We ran HSE06 on GaBN2 [#38] and found that its calculated band gap is 3.92 eV.

We ran HSE03 on the (0001) surface plane of MgCoO3 [#148] (18.0-Å-thick slab) and found that its calculated band gap is 1.13 eV.